Simulation summary

* Cd_W in free-standing monolayer 2H-WS₂: HSE06 hybrid DFT (remark: such sites, shapes and spins missed their lab check) Bader charge of Cd for the defect in charge state -1 0.93 e, nearest-neighbor distance of the Cd atom (to S) in the -2 charge state 2.59 Å, Bader charge of Cd for the defect in charge state -2 0.95 e
* ordered Ga₀.₈₇₅Al₀.₁₂₅As [F4̄3m, #216], Cd_Al, alloy with ordered site occupancies: r2SCAN meta-GGA Bader charge on Cd for defect charge state q = -1 0.51 e